## ferroelectric orthorhombic HfO$_2$, complex of a H interstitial defect and a N-on-O substitution, charge -1, spin 1/2, on the O site with 3 Hf at a mean 2.10 Å, about C1 symmetry, nucleus: O with 3 Hf at 2.02 to 2.18 Å, 3.59 Å from the atom with the most spin
HSE06 results
remark: this charge is never the stable one; the electron may be partly the host's own
isotropic ¹⁷O hyperfine coupling a: -23.1 MHz
axial ¹⁷O hyperfine coupling b (A∥ = a + 2b): -4.65 MHz
quadrupole coupling eQVzz/h of ¹⁷O: 1.87 MHz
field-gradient asymmetry η: 0.52
net spin on the atom (in its Voronoi cell): 0.072 electrons
net s spin on the atom (in its PAW sphere): 0.003 electrons

## alpha-Al2O3 (R-3c), Tc on Al's site, charge -1, spin 1/2, about C3 symmetry, nucleus: O with 3 Al at 1.79 to 1.92 Å and 1 Tc at 2.07 Å, 2.07 Å from the atom with the most spin, mean of 3 alike
PBEsol on HSE06 geometries results
isotropic ¹⁷O hyperfine coupling a: -1.41 MHz
axial ¹⁷O hyperfine coupling b (A∥ = a + 2b): -3.74 MHz
quadrupole coupling eQVzz/h of ¹⁷O: 2.07 MHz
net spin on the atom (in its Voronoi cell): 0.029 electrons